Simulation summary

a collision-limit estimate on PBE0-D3(BJ) predicts that the gas-phase reaction RuCpH(CO)2 → RuH(CO)2 + Cp (remark: not checked against measurements) has an upper-bound log10 k(p→∞) at 200 °C, with k in s⁻¹ of -27.9, an upper-bound log10 k(p→∞) at 300 °C, with k in s⁻¹ of -19.4 and an upper-bound log10 k(p→∞) at 400 °C, with k in s⁻¹ of -13.4.

ωB97M(2) with measured sublimation enthalpies predicts that the net reaction MoO2Cl2(gas) + 3 CH3CH2OH(gas) → Mo(solid) + 3 CH3CHO(gas) + 2 HCl(gas) + 2 H2O(gas) (remark: the same calculation in ωB97M-V missed its lab check) has a reaction enthalpy ΔH at T = 298 K of 2.02 eV.

r²SCAN+rVV10 predicts that N,N-dimethylaniline adsorbed on pristine W(110) (1.13 nm² supercell) has a molecular adsorption energy (negative if bound) of -3.79 eV.

scalar-relativistic CCSD(T) gives an isolated neutral Mg–Cu atom pair (lowest-energy state found, classical scattering from the repulsive branch, as a function of c.m. collision energy) (remark: not checked against measurements) a diffusion cross-section Q⁽¹⁾ at E = 100 eV of 2.82 Å², a diffusion cross-section Q⁽¹⁾ at E = 300 eV of 1.68 Å², a diffusion cross-section Q⁽¹⁾ at E = 1000 eV of 0.801 Å² and a diffusion cross-section Q⁽¹⁾ at E = 3000 eV of 0.367 Å².